Calculated properties

With BLYP, we obtain for the (010) surface of BaCaCdAs2 (Cmc21) (8.8 Å film) a theoretical minimum vertical band gap of 0.571 eV.

Calculations on a Bi dopant on a Si site (Bi(Si)) in Ti5Ge2Si (Fmmm) (1 in 4) with HSE06 yield a density of states N(E) averaged over approximately E_F ± 0.4 eV of 0.725 states/eV per atom.

With LDA, we obtain for WTiO4 (P21212) (remark: doubtful: the average over energy may be far from the value at the Fermi level itself, and can even change the other way) a density of states N(E) averaged over approximately E_F ± 0.4 eV of 0.582 states/eV per atom.

With r2SCAN, we obtain for Ba2BiSb3 (C2/m) a density of states N(E) averaged over approximately E_F ± 0.4 eV of 0.414 states/eV per atom, a shear modulus (VRH average) of 4.73 GPa, a Hill-averaged Young's modulus of 13.61 GPa, a Voigt-Reuss-Hill Poisson ratio ν_VRH of 0.437, a speed of sound (longitudinal, polycrystalline) of 2.485 km s⁻¹ and a transverse acoustic velocity v_T in polycrystalline form of 0.829 km s⁻¹.

Calculations on SnSeTe (Pnma) with PBEsol yield a lattice parameter along the a axis of 15.92 Å, a lattice parameter b of 4.030 Å, a unit-cell parameter c of 5.845 Å, a density ρ of 5.761 g/cm3, a nearest-neighbor distance averaged over all atoms of 2.802 Å and a minimum interatomic distance of 2.753 Å.

With PBEsol+D3(BJ), we obtain for a (101)-oriented intermetallic SrMgZn surface (P4/nmm) (7.9 Å film) a theoretical band gap of 0.0 eV.

With SCAN+rVV10, we obtain for ordered Cd0.5Hg0.5S (P-4m2) a theoretical band gap of 0.4 eV.

Calculations on a (110) slab of Sr2AuSb (strontium gold antimonide) (Fm-3m) (8.2 Å film) with HSE06 yield an ionization potential (IP) of 3.3 eV.

Calculations on a neutral Cu vacancy (V(Cu)) (next to 5 Cu and 7 Pt) in intermetallic Pt2Cu (P3m1) (36-atom cell, Pt-rich) with r2SCAN yield a defect formation energy of 0.8 eV.

Calculations on a (010) slab of GaAlS3 (gallium aluminum sulfide) (Pnma) (5.3 Å film) with HISS yield a theoretical band gap of 3.8 eV.

With HSE06, we obtain for Rb2ReI6 (rubidium rhenium iodide) (Fm-3m) (remark: not the ground state) a maximum local spin moment of 2.420 Bohr magnetons.

With MS-B86bl, we obtain for LiFePb2O6 (lithium iron lead oxide) (R3) (remark: doubtful: the cell isn't fully relaxed) a theoretical band gap of 0.0 eV.

With vdW-DF2, we obtain for a Fe dopant on a Cu site (Fe(Cu)) in Ag2CuSnSe4 (silver copper tin selenide) (I-4) (1 in 4) (remark: doubtful: it includes the strain energy of another functional's geometry) a substitution energy of -0.4 eV.

With HSE06, we obtain for BeCdSn2P4 (beryllium cadmium tin phosphide) (I-4) a volume of 22 Å^3/atom.

With r2SCAN, we obtain for a neutral Se vacancy (V(Se)) (site 2 of 3) in barium triselenide (BaSe3) (Pc) (32-atom cell, Se-rich) (remark: doubtful: it relaxed to a cell whose proportions differ from the given one's by over 8%) a defect formation energy of 0.6 eV.

With r2SCAN, we obtain for a (001)-oriented cubic zirconium nitride surface (9.1 Å film) a density of states N(E) averaged over approximately E_F ± 0.2 eV of 0.420 states/eV per atom.

Calculations on intermetallic MgZr2ScRu2 (I4mm) with PET-MAD-S 1.6 (machine-learned potential) yield a B_0 of 93 GPa.

With HSE06, we obtain for CsRbMgCrH6 (P3m1) a shear modulus (VRH average) of 11.71 GPa, a Hill-averaged Young's modulus of 29.35 GPa, a mixing energy relative to Cs2MgCrH6 and Rb2MgCrH6 in the P-3m1 structure of 2.274 meV/atom, a Voigt-Reuss-Hill Poisson ratio ν_VRH of 0.253, a speed of sound (longitudinal, polycrystalline) of 3.469 km s⁻¹ and a transverse acoustic velocity v_T in polycrystalline form of 1.995 km s⁻¹.

Calculations on K6O2Se (P-31m) with PBEsol yield a volume of 31 Å^3/atom.

With PBEsol, we obtain for Cs2CaZn2Se2S2 (C2/m) a transverse acoustic velocity v_T in polycrystalline form of 2.014 km s⁻¹ and a Θ_D (elastic) of 221.4 K.

With HSE06, we obtain for neutral antisite Sb on the As sublattice (Sb(As)) (site 3 of 5) in ordered Ga0.25Al0.75As0.625Sb0.375 (Cm) (48-atom cell) a theoretical max. energy gap near E_F of 0.823 eV and a theoretical gap between the highest occupied and lowest unoccupied levels of 0.823 eV.

With BEEF-vdW, we obtain for a free-standing 2D crystal of ordered PtS0.25SeTe0.75 (Pm) (1 layer) (remark: doubtful) an electron affinity χ of 4.7 eV.

Calculations on a Sb dopant on a Ge site (Sb(Ge)) in BaNiGe (barium nickel germanide) (Pnma) (1 in 8) with vdW-DF2 (remark: doubtful: it includes the strain energy of another functional's geometry) yield a substitution energy of -0.4 eV.

With r2SCAN, we obtain for a (010)-oriented LaTaN2O surface (P21/m) (5.8 Å film) an ionization potential (IP) of 4.3 eV.